Task: estimate the DFT-PBE result for a neutral Y vacancy (site 2 of 3) in monoclinic yttrium(III) oxide (No. 12) (30-atom cell).
Answer: average outward displacement of the defect's nearest neighbors 0.196 Å and maximum host-atom displacement Δr_max 0.388 Å